Calculated properties

Formula	System	Method	Si-N distance to the leaving ligand in the reactant [Å]	Total Wiberg-Mayer bond order to the leaving ligand	Relaxed force constant of the bond that breaks [N/m]	Bader charge on the leaving ligand in the reactant [e]	Electronic dissociation energy to unrelaxed fragments [kJ/mol]
gas-phase reaction SiH3(NCO) → SiH3 + NCO	-	PBE0-D3(BJ)	1.706	0.82	365	-0.85	491
gas-phase reaction SiCl2(NHMe2) → SiCl2 + HNMe2	-	PBE0-D3(BJ)	2.027	0.54	107	0.04	144
gas-phase reaction SiF3(NHtBu) → SiF3 + NHtBu	-	PBE0-D3(BJ)	1.670	0.92	521	-0.73	475
gas-phase reaction SiCl2(NCMe) → SiCl2 + MeCN	NCMe: acetonitrile	PBE0-D3(BJ)	1.999	0.52	60	-0.02	60